{"formula": "SnO2 glass", "case": "reaction Sn-O + H2 → Sn-H + H-O of one molecule with one Sn-O bond, at one 1.93 Å bond picked for a low transition state and for a low product, with the attacked Sn bonded to 5 O, and the leaving O to 2 Sn at an angle of 128° to the bond, before the molecule comes", "xc": "r²SCAN+rVV10", "remark": "a learned potential made the glass", "atoms-in-molecules (AIM) charge on the Sn undergoing attack [e]": 2.50, "QTAIM charge of the leaving O atom [e]": -1.23}